First-principles data

crystal; symmetry; system; theory; remark; result
amorphous SiO2 with 4.1 F per nm²; -; "etch step (*O)SiF3 + CF2(g) → SiF3-CF2-*O (CF2 inserting into the Si-O back bond; once the site has reacted with 2 HF), at a site with one Si that starts bonded to F at 1.56, F at 1.57, F at 1.57 and O at 1.60 Å, whose 1.60 Å bond breaks, 1.45 nm² cell"; r²SCAN+rVV10; "this method missed its lab check on barriers; one patch of a glass that a learned potential made; one site of one small amorphous model; the surface is metastable, as it has a lower form"; "activation barrier (from the adsorbed state) 0.71 eV; transition-state energy (relative to the separated reactants) 0.41 eV; reverse barrier 0.97 eV; overall barrier (largest rise from any state to a later one) 0.71 eV"
non-crystalline InGaZnO4; -; "In atom (neighbours O at 2.02, 2.07, 2.22 and 2.22 Å; H at 1.74 Å; nearest metal Ga at 3.00 Å; 1.74 Å from the defect) at an O vacancy holding one H (charge -1; as H on metal; the missing O was bonded to 3 In; nearest metals In at 1.7 Å, In at 1.8 Å, In at 2.2 Å, Zn at 3.1 Å and In at 3.2 Å)"; HSE06 ΔSCF on r²SCAN geometries; "not checked against measurements; a learned potential made the glass; it may ionize in a larger cell; metals trap two of the electrons, and in HSE06 such forms are almost never as stable as charge +1; without the cell's charged background, about 0.2 eV higher per unit of positive charge"; core-level In 3d binding-energy shift (relative to its element's mean in the defect-free film) -0.67 eV
F at the Σ5 (310)[001] symmetric tilt grain boundary of Al (fcc); -; solute in place of Al, solute density per area 0.99 nm⁻²; PBEsol + Landauer transport; "the same calculation in r2SCAN missed its lab check on pure metals' clean boundaries; may not be converged"; "specific resistance added to the clean boundary's 0.069 fΩ m²; specific resistance 0.387 fΩ m²; mean electron reflection probability 37.0 %; Landauer conductance per area 0.9551 ×10¹⁵ S/m²"
aqueous Si–N cleavage of the Si(NH2)(OH)2-NHSiH3 cluster model of SiN_x with water as the reactant and NH3 as the promoter; -; associative pathway, 3 additional explicit waters, etchant concentration 1 mol/L; ωB97M-V/C-PCM//B3LYP-D4; "this method missed its lab check; the change with temperature is unreliable; ωB97M-V's Si-N barriers are far below those from measured etch rates"; log10 of the Eyring rate per bond in s⁻¹ (80 °C, 1 mol/L of etchant) 2.4
an O vacancy with added NH near the interface of orthorhombic Hf0.5Zr0.5O2(100) on amorphous Al2O3; -; 0.7 Å into the amorphous Al2O3 from interface 1; r2SCAN meta-GGA; "one site in one model; a lower structure may be missing; not checked against measurements"; "passivation reaction energy (negative if exothermic) exchanging atoms with N2 molecules and H2 molecules (Fermi level at mid-gap of orthorhombic Hf0.5Zr0.5O2) 0.22 eV; passivation reaction energy (negative if exothermic) from NH3, releasing H2 (Fermi level at mid-gap of orthorhombic Hf0.5Zr0.5O2) 1.21 eV"
amorphous multicomponent oxide with In, Ga and Zn cations in a mole ratio of 1:1:4; -; "Zn atom (bonded to 4 O; 3.58 Å from the defect) at an O vacancy holding one H (charge -1; as H on metal; the missing O was bonded to 1 In and 3 Zn; nearest metals Zn at 1.7 Å, Zn at 1.9 Å, Zn at 2.0 Å, In at 2.4 Å and Zn at 3.6 Å)"; LAK on r²SCAN geometries; "such values missed their lab check; a learned potential made the glass; it may ionize in a larger cell; metals trap two of the electrons, and in HSE06 such forms are almost never as stable as charge +1; includes a lasting rearrangement of the glass"; quadrupole coupling C_Q of ⁶⁷Zn 19.8 MHz
the gas-phase abstraction Al(CH3CH(CH3)O)(CH3)2 + F → Al(CH3C(CH3)O)(CH3)2 + HF; -; -; transition-state theory with Eckart tunneling on PBE0-D3(BJ)//ωB97X-D3(BJ); "in ωB97M-V at 300 °C it's limited by collisions, so only an upper bound; overstated, as the saddle lies below the reactants; the pair may be trapped as a complex"; "log10 of the rate constant in cm³ molecule⁻¹ s⁻¹ (100 °C, high-pressure limit) -9.3; log10 of the rate constant in cm³ molecule⁻¹ s⁻¹ (200 °C, high-pressure limit) -9.2; log10 of the rate constant in cm³ molecule⁻¹ s⁻¹ (300 °C, high-pressure limit) -9.2; log10 of the rate constant in cm³ molecule⁻¹ s⁻¹ (400 °C, high-pressure limit) -9.1"
hydroxylated monoclinic HfO2(001), with 7.6 bridging OH per nm², then modified (OH replaced by Br: 0.9 per nm²); -; recoil ejection of HfBr from the surface, recoil group: whole HfBr, direction: outward normal, Hf-O bonds to surface: 6, depth of group's Hf below highest atom: 2.44 Å, cell: 1.06 nm², temperature: 0 K; PBEsol on r²SCAN geometries; not checked against measurements; frozen-atom removal energy (to take neutral HfBr far away with every atom frozen) 21.43 eV
Ta2N; P-31m; B trapped at a vacancy of N, the lowest of the inequivalent N sites, B next to 6 Ta, including the vacancy's formation, B taken from B2H6 with release of H2, removed N referred to the pure element; RPBE on rescaled r²SCAN geometries; not checked against measurements; "solution energy (without zero-point energy) 0.84 eV; solution energy (with zero-point energy from r2SCAN) 0.55 eV"
a-C:H with 36 at.% H (modeled as C96H54); -; reaction C=C + NH3 → C(NH2)-CH of one molecule with one C=C bond, at the bond with the most stable TS found; PBE0-D3(BJ) on r²SCAN+rVV10 geometries; "barely checked against measurements; the glass is a bond-switching model; probably about 0.2 eV too low, to judge by coupled cluster on molecules"; activation barrier (from the molecule's lowest state beside the bond) 2.06 eV
wurtzite GaN; P63mc; Be on Ga's site next to Fe on Ga's site, charge -1, spin 5/2, about C1 symmetry; r²SCAN on HSE06 geometries; -; "net spin on all the Be atoms 0.01 electrons; net spin on all the Fe atoms 3.99 electrons; net spin on all the Ga atoms 0.12 electrons; net spin on all the N atoms 0.87 electrons"
8-formula-unit CaTiO3 perovskite supercell with 4 La substituted for Ca and 4 Sc for Ti; -; single stress-free SQS, space group P1, pseudocubic axes a ≤ b ≤ c, single-domain response at 0 K and constant strain; r²SCAN+rVV10 with PBEsol's Born charges and ε∞; "this method missed its lab check; the perovskite cell's tilts and polarity may come from its cation order; functionals disagree over twofold along one direction; the cell is polar, so this may be a frozen ferroelectric's response; r2SCAN+rVV10 overestimates undoped CaTiO3's permittivity"; "lowest principal static permittivity 43.7; middle principal static permittivity 66.9; highest principal static permittivity 158"